Simulation summary

HSE06 on r2SCAN geometries predicts that a Ga atom (bonded to 4 O at 1.81 to 1.90 Å) (the lower in coupling of 2 such) in a-InGaZnO4 at a low density of 4.75 g/cm³ (defect-free quenched configuration #8) (remark: such values missed their lab check; a learned potential made the glass) has a ⁷¹Ga NMR quadrupolar coupling parameter C_Q of 13.6 MHz.